C(110) [Fd-3m] grown on La₂Hf₂O₇(110) [Fd-3m] / r2SCAN+rVV10 / shortest nearest-neighbour distance across the interface 1.38 Å
Ni₆Dy₃Si₂ in Im-3m / r2SCAN meta-GGA / shear modulus 75 GPa / modulus of elasticity in tension 188 GPa
P-3m1 SrZn2P2(0001) on P-3m1 La2O3(0001) / r2SCAN+rVV10 / interfacial work of separation 1.49 J m-2 / shortest nearest-neighbour distance across the interface 2.05 Å / interfacial dipole shift 1.56 eV
R-3c Zr3O(11-23) on F-43m GaSb(100) / r2SCAN+rVV10 (remark: this method failed a lab check: work of separation) / interfacial work of separation 2.55 J m-2
Fm-3m Cu(110) on Fm-3m PbSe(110), fit 2 / r2SCAN+rVV10 (remark: this method failed a lab check: work of separation) / interfacial work of separation 1.51 J m-2
GdTaO₄(001) [P2/c] grown on InGaN₂(010) [Pmc2₁] [wurtzite (10-10)] / r2SCAN+rVV10 with HSE06 band edges (remark: 4f levels left out) / valence band offset ΔE_v (positive if lower in InGaN₂) -2.48 eV / conduction band offset ΔE_c (positive if lower in InGaN₂) 1.53 eV
PtSSe on InSe / r2SCAN+rVV10 with HSE06 band edges (remark: this method failed a lab check: barrier for holes) / valence band offset ΔE_v (positive if lower in PtSSe) -0.350 eV
FeNi(001) [P4/mmm] grown on Ba₂HfS₄(001) [I4/mmm] / r2SCAN+rVV10 / shortest nearest-neighbour distance across the interface 2.33 Å / interfacial dipole shift 2.11 eV
LaSn₃(111) [Pm-3m]/ZnO(0001)A [P6₃mc] stack / r2SCAN+rVV10 with HSE06 band edges (remark: this method failed a lab check: a barrier's change between two metals on one substrate) / electron injection barrier -0.0700 eV / hole injection barrier 2.59 eV
phosphorene monolayer/Ta₂Se interface / r2SCAN+rVV10 / work of separation without relaxation 0.362 J m-2 / interface distance d 3.33 Å / contact work function 3.76 eV / vacuum-level shift ΔE_vac upon sheet adsorption 0.514 eV
F-43m YPtSb(110) on Pa-3 SrN2O6(110) / r2SCAN+rVV10 / interfacial work of separation 1.28 J m-2 / shortest nearest-neighbour distance across the interface 2.09 Å / interfacial dipole shift -0.306 eV
Fm-3m Cu(111) on R-3m Bi2Te2S(0001) / r2SCAN+rVV10 (remark: this method failed a lab check: work of separation) / interfacial work of separation 0.940 J m-2
P4/mbm V3B2(100) on P-6m2 InSe(0001) / r2SCAN+rVV10 with HSE06 band edges (remark: this method failed a lab check: a barrier's change between two metals on one substrate) / electron injection barrier 0.642 eV / hole injection barrier 0.459 eV
Pt(001) on CaF2(111) (fluorite structure) / r2SCAN+rVV10 with HSE06 band edges / electron injection barrier 4.79 eV
Sr0.5Ca0.5ZrO3/KNbO3 on Ba0.5Sr0.5TiO3(001) / a dielectric-dependent hybrid + spin-orbit coupling / valence band offset ΔE_v (positive if lower in KNbO₃) -0.388 eV / calculated bandgap of Sr₀.₅Ca₀.₅ZrO₃ 5.91 eV / calculated bandgap of KNbO₃ 2.94 eV
CuAl₂(211) [I4/mcm] grown on ScAl₃N₄(010) [Cm] [wurtzite (11-20)] / r2SCAN+rVV10 (remark: this method failed a lab check: work of separation) / interfacial work of separation 2.03 J m-2